Relaxed structures from a DFT study of CH3OH adsorbed on Rh(111) precovered with 1.9 (Cp) per nm²

They can include metastable forms and reference structures, such as a clean host or a free molecule. Learned potentials proposed many of the starting structures, and made any amorphous part.

A slab (C16H19ORh100), relaxed in rev-vdW-DF2 with the first 50 atoms held:
136
Lattice="13.4753 0 0 -6.7377 11.67 0 0 0 25" pbc="T T F"
Rh 0 1.556 6
Rh 2.695 1.556 6
Rh 5.39 1.556 6
Rh 8.085 1.556 6
Rh 10.78 1.556 6
Rh -1.347 3.89 6
Rh 1.348 3.89 6
Rh 4.043 3.89 6
Rh 6.738 3.89 6
Rh 9.433 3.89 6
Rh -2.695 6.224 6
Rh 0 6.224 6
Rh 2.695 6.224 6
Rh 5.39 6.224 6
Rh 8.085 6.224 6
Rh -4.043 8.558 6
Rh -1.347 8.558 6
Rh 1.348 8.558 6
Rh 4.043 8.558 6
Rh 6.738 8.558 6
Rh -5.39 10.892 6
Rh -2.695 10.892 6
Rh 0 10.892 6
Rh 2.695 10.892 6
Rh 5.39 10.892 6
Rh 1.348 0.778 8.2
Rh 4.043 0.778 8.2
Rh 6.738 0.778 8.2
Rh 9.433 0.778 8.2
Rh 12.128 0.778 8.2
Rh 0 3.112 8.2
Rh 2.695 3.112 8.2
Rh 5.39 3.112 8.2
Rh 8.085 3.112 8.2
Rh 10.78 3.112 8.2
Rh -1.347 5.446 8.2
Rh 1.348 5.446 8.2
Rh 4.043 5.446 8.2
Rh 6.738 5.446 8.2
Rh 9.433 5.446 8.2
Rh -2.695 7.78 8.2
Rh 0 7.78 8.2
Rh 2.695 7.78 8.2
Rh 5.39 7.78 8.2
Rh 8.085 7.78 8.2
Rh -4.043 10.114 8.2
Rh -1.347 10.114 8.2
Rh 1.348 10.114 8.2
Rh 4.043 10.114 8.2
Rh 6.738 10.114 8.2
Rh 2.709 0.003 10.378
Rh 1.341 2.342 10.379
Rh 4.04 2.347 10.37
Rh 6.74 2.328 10.367
Rh 9.441 2.325 10.36
Rh 12.124 2.326 10.362
Rh -2.689 4.675 10.351
Rh 0.013 4.657 10.376
Rh 2.696 4.666 10.37
Rh 5.384 4.657 10.388
Rh 8.081 4.663 10.367
Rh -4.038 7.012 10.362
Rh -1.338 7.014 10.381
Rh 1.354 6.999 10.362
Rh 4.036 7.005 10.368
Rh 6.731 7.003 10.354
Rh -5.381 9.336 10.359
Rh -2.692 9.336 10.372
Rh -0.011 9.328 10.375
Rh 2.693 9.346 10.373
Rh 5.39 9.35 10.376
Rh 1.353 11.65 10.375
Rh -1.358 11.664 10.374
Rh 4.044 11.667 10.373
Rh 6.735 11.662 10.382
Rh 2.697 1.542 12.507
Rh 0.005 1.566 12.51
Rh 5.395 1.561 12.511
Rh 8.068 1.563 12.506
Rh -1.363 3.885 12.522
Rh 9.444 3.894 12.514
Rh -2.702 6.189 12.51
Rh -0.016 6.226 12.51
Rh 5.419 6.249 12.51
Rh 8.085 6.229 12.518
Rh 1.344 8.546 12.513
Rh 4.042 8.536 12.508
Rh 6.749 8.547 12.516
Rh -5.403 10.896 12.508
Rh 0.011 10.901 12.508
Rh 10.774 1.573 12.611
Rh 6.752 3.898 12.572
Rh 2.693 6.244 12.598
Rh -4.059 8.543 12.601
Rh 1.328 3.887 12.707
Rh 4.05 3.893 12.684
Rh -1.343 8.54 12.702
Rh -2.699 10.906 12.706
Rh 2.677 10.888 12.706
Rh 5.408 10.888 12.696
C 10.78 0.986 14.646
C 2.685 5.684 14.635
C -3.57 8.825 14.64
C 9.606 0.087 14.708
C 11.966 0.103 14.7
H 7.076 2.641 14.694
C 1.964 3.424 14.736
C 3.442 3.436 14.727
C 1.511 4.788 14.702
C 3.871 4.806 14.687
C -2.21 8.248 14.702
C -1.248 9.315 14.736
C -3.393 10.291 14.701
C 3.319 10.392 14.729
C 4.797 10.402 14.727
C -1.988 10.595 14.736
O 6.831 3.566 14.938
H 4.844 5.145 15.042
H 8.639 0.415 15.092
H 12.932 0.447 15.072
H 1.39 2.592 15.146
H 4.04 2.618 15.133
H 8.875 4.043 15.137
H 0.541 5.12 15.075
H -2.022 7.238 15.07
H -0.238 9.225 15.14
H 2.744 9.556 15.131
H 5.386 9.573 15.123
H -4.174 10.958 15.072
H -1.561 11.513 15.143
H 10.78 1.93 15.202
H 2.683 6.632 15.185
H -4.393 8.349 15.185
C 7.915 4.169 15.671
H 7.693 5.242 15.739
H 7.977 3.731 16.68

A slab (C16H19ORh100), relaxed in rev-vdW-DF2 with the first 50 atoms held:
136
Lattice="13.4753 0 0 -6.7377 11.67 0 0 0 25" pbc="T T F"
Rh 0 1.556 6
Rh 2.695 1.556 6
Rh 5.39 1.556 6
Rh 8.085 1.556 6
Rh 10.78 1.556 6
Rh -1.347 3.89 6
Rh 1.348 3.89 6
Rh 4.043 3.89 6
Rh 6.738 3.89 6
Rh 9.433 3.89 6
Rh -2.695 6.224 6
Rh 0 6.224 6
Rh 2.695 6.224 6
Rh 5.39 6.224 6
Rh 8.085 6.224 6
Rh -4.043 8.558 6
Rh -1.347 8.558 6
Rh 1.348 8.558 6
Rh 4.043 8.558 6
Rh 6.738 8.558 6
Rh -5.39 10.892 6
Rh -2.695 10.892 6
Rh 0 10.892 6
Rh 2.695 10.892 6
Rh 5.39 10.892 6
Rh 1.348 0.778 8.2
Rh 4.043 0.778 8.2
Rh 6.738 0.778 8.2
Rh 9.433 0.778 8.2
Rh 12.128 0.778 8.2
Rh 0 3.112 8.2
Rh 2.695 3.112 8.2
Rh 5.39 3.112 8.2
Rh 8.085 3.112 8.2
Rh 10.78 3.112 8.2
Rh -1.347 5.446 8.2
Rh 1.348 5.446 8.2
Rh 4.043 5.446 8.2
Rh 6.738 5.446 8.2
Rh 9.433 5.446 8.2
Rh -2.695 7.78 8.2
Rh 0 7.78 8.2
Rh 2.695 7.78 8.2
Rh 5.39 7.78 8.2
Rh 8.085 7.78 8.2
Rh -4.043 10.114 8.2
Rh -1.347 10.114 8.2
Rh 1.348 10.114 8.2
Rh 4.043 10.114 8.2
Rh 6.738 10.114 8.2
Rh 5.38 0.002 10.38
Rh 10.779 -0.001 10.373
Rh 1.344 2.326 10.355
Rh 4.045 2.347 10.369
Rh 6.742 2.341 10.381
Rh 9.443 2.323 10.364
Rh 12.114 2.325 10.375
Rh -2.699 4.674 10.356
Rh 0.002 4.668 10.354
Rh 2.711 4.66 10.372
Rh 5.394 4.666 10.373
Rh 8.075 4.659 10.38
Rh -1.346 7.019 10.371
Rh 1.356 7.003 10.357
Rh 4.053 7.004 10.367
Rh 6.733 6.999 10.367
Rh 9.425 7.008 10.368
Rh -5.384 9.332 10.366
Rh -2.695 9.337 10.373
Rh -0.012 9.333 10.368
Rh 2.692 9.349 10.38
Rh 5.391 9.342 10.367
Rh -4.027 11.665 10.376
Rh 1.351 11.66 10.376
Rh 6.736 11.661 10.371
Rh 5.385 1.546 12.506
Rh 0.023 1.579 12.512
Rh 2.678 1.566 12.519
Rh 8.077 1.565 12.502
Rh -1.34 3.906 12.526
Rh 1.335 3.887 12.522
Rh 9.448 3.895 12.513
Rh -2.69 6.198 12.511
Rh 0.007 6.215 12.522
Rh 2.666 6.232 12.51
Rh 8.104 6.235 12.516
Rh 1.343 8.538 12.517
Rh 4.038 8.533 12.512
Rh 6.738 8.559 12.521
Rh -5.408 10.905 12.512
Rh 0.011 10.895 12.503
Rh 5.39 6.244 12.608
Rh -4.06 8.547 12.607
Rh 5.403 10.883 12.6
Rh 10.793 1.573 12.694
Rh 4.023 3.891 12.698
Rh 6.754 3.891 12.699
Rh -1.341 8.541 12.696
Rh -2.704 10.909 12.702
Rh 2.684 10.877 12.702
C 5.395 5.667 14.644
C -3.561 8.833 14.644
C 4.9 11.162 14.638
C 9.321 0.005 14.733
C 11.471 0.96 14.697
C 10.07 1.278 14.734
C 4.648 3.415 14.731
C 6.125 3.412 14.733
C 4.211 4.784 14.701
C 6.573 4.777 14.709
H 9.982 5.039 14.689
C -2.2 8.261 14.703
C -1.24 9.329 14.731
C -3.388 10.3 14.702
C -1.983 10.607 14.731
C 3.535 10.597 14.7
H 12.26 1.619 15.064
H 9.659 2.211 15.129
H 4.058 2.59 15.134
H 6.709 2.584 15.141
H 3.242 5.126 15.069
H 7.539 5.101 15.102
H -2.007 7.255 15.078
H -0.23 9.238 15.133
H 3.337 9.592 15.077
H -4.169 10.966 15.074
H -1.56 11.526 15.14
H 1.572 11.594 15.137
H 5.397 6.617 15.191
H -4.379 8.352 15.193
H 5.717 10.681 15.188
H -1.599 4.044 15.294
O 9.92 4.738 15.632
C -2.231 4.478 16.094
H -1.736 5.396 16.462
H 11.175 3.761 16.925

A slab (C16H19ORh100), relaxed in rev-vdW-DF2 with the first 50 atoms held:
136
Lattice="13.4753 0 0 -6.7377 11.67 0 0 0 25" pbc="T T F"
Rh 0 1.556 6
Rh 2.695 1.556 6
Rh 5.39 1.556 6
Rh 8.085 1.556 6
Rh 10.78 1.556 6
Rh -1.347 3.89 6
Rh 1.348 3.89 6
Rh 4.043 3.89 6
Rh 6.738 3.89 6
Rh 9.433 3.89 6
Rh -2.695 6.224 6
Rh 0 6.224 6
Rh 2.695 6.224 6
Rh 5.39 6.224 6
Rh 8.085 6.224 6
Rh -4.043 8.558 6
Rh -1.347 8.558 6
Rh 1.348 8.558 6
Rh 4.043 8.558 6
Rh 6.738 8.558 6
Rh -5.39 10.892 6
Rh -2.695 10.892 6
Rh 0 10.892 6
Rh 2.695 10.892 6
Rh 5.39 10.892 6
Rh 1.348 0.778 8.2
Rh 4.043 0.778 8.2
Rh 6.738 0.778 8.2
Rh 9.433 0.778 8.2
Rh 12.128 0.778 8.2
Rh 0 3.112 8.2
Rh 2.695 3.112 8.2
Rh 5.39 3.112 8.2
Rh 8.085 3.112 8.2
Rh 10.78 3.112 8.2
Rh -1.347 5.446 8.2
Rh 1.348 5.446 8.2
Rh 4.043 5.446 8.2
Rh 6.738 5.446 8.2
Rh 9.433 5.446 8.2
Rh -2.695 7.78 8.2
Rh 0 7.78 8.2
Rh 2.695 7.78 8.2
Rh 5.39 7.78 8.2
Rh 8.085 7.78 8.2
Rh -4.043 10.114 8.2
Rh -1.347 10.114 8.2
Rh 1.348 10.114 8.2
Rh 4.043 10.114 8.2
Rh 6.738 10.114 8.2
Rh -2.699 4.675 10.349
Rh 5.38 0.002 10.38
Rh 10.779 -0.001 10.373
Rh 1.343 2.329 10.366
Rh 4.043 2.349 10.37
Rh 6.741 2.341 10.38
Rh 9.443 2.325 10.368
Rh 12.114 2.324 10.375
Rh 0.007 4.663 10.365
Rh 2.703 4.657 10.386
Rh 5.393 4.666 10.37
Rh 8.075 4.658 10.379
Rh -1.348 7.018 10.371
Rh 1.356 7.002 10.354
Rh 4.052 7.004 10.364
Rh 6.733 7 10.365
Rh 9.425 7.009 10.368
Rh -5.385 9.332 10.365
Rh -2.695 9.337 10.373
Rh -0.013 9.332 10.367
Rh 2.692 9.349 10.378
Rh 5.391 9.342 10.367
Rh -4.027 11.665 10.374
Rh 1.352 11.661 10.376
Rh 6.736 11.659 10.366
Rh 5.387 1.544 12.505
Rh 0.016 1.566 12.511
Rh 2.685 1.556 12.514
Rh 8.077 1.564 12.501
Rh -1.357 3.902 12.517
Rh 9.451 3.9 12.514
Rh -2.691 6.194 12.511
Rh 0.004 6.226 12.514
Rh 2.67 6.242 12.509
Rh 8.106 6.235 12.514
Rh 1.343 8.538 12.516
Rh 4.039 8.534 12.51
Rh 6.738 8.56 12.521
Rh -5.409 10.904 12.512
Rh 0.01 10.895 12.501
Rh 1.337 3.899 12.572
Rh 5.395 6.247 12.6
Rh -4.06 8.547 12.605
Rh 5.404 10.885 12.604
Rh 10.789 1.571 12.711
Rh 4.037 3.891 12.686
Rh 6.758 3.89 12.699
Rh -1.342 8.541 12.698
Rh -2.704 10.909 12.705
Rh 2.682 10.872 12.697
C 5.416 5.681 14.636
C -3.562 8.833 14.641
C 4.891 11.159 14.64
C 11.438 0.954 14.709
C 10.031 1.249 14.737
H 1.039 2.66 14.737
C 4.652 3.435 14.727
C 6.13 3.418 14.731
C 4.228 4.808 14.689
C 6.587 4.782 14.699
C -2.202 8.256 14.7
C -1.238 9.322 14.731
C -3.384 10.299 14.702
C -1.978 10.602 14.732
C 3.534 10.573 14.693
C 2.563 11.635 14.728
O 1.281 3.596 14.939
H 3.257 5.15 15.048
H 12.205 1.619 15.106
H 9.6 2.166 15.142
H 4.051 2.62 15.132
H 6.703 2.583 15.138
H -0.755 4.102 15.149
H 7.559 5.112 15.071
H -2.012 7.246 15.069
H -0.227 9.229 15.131
H 3.349 9.562 15.06
H -4.163 10.966 15.075
H -1.552 11.521 15.14
H 1.552 11.537 15.13
H 5.424 6.633 15.18
H -4.383 8.358 15.189
H 5.711 10.687 15.194
C 0.211 4.22 15.674
H 0.447 5.291 15.722
H 0.154 3.801 16.692
